Calculated properties

According to hybrid DFT (HSE06), interstitial H near the interface of SiO2 on 4H-SiC(11-20) (6.8 Å into the 4H-SiC from interface 1, bonded to 1 C + 1 Si at charge +1, bonded to 4 Si at charge -1) (remark: one site in one model; a metastable level; its depth differs with its charge; this method missed its lab check) has a 0/-1 trap level above the valence band edge of 4H-SiC of 1.24 eV, an ε(0/-1) relative to the conduction band minimum of 4H-SiC, measured downward of 1.90 eV, an E<sub>t</sub> − E<sub>v</sub> (0/-1), a-SiO<sub>2</sub> of 3.62 eV and an E<sub>CBM</sub>(a-SiO<sub>2</sub>) − ε(0/-1) of 3.86 eV.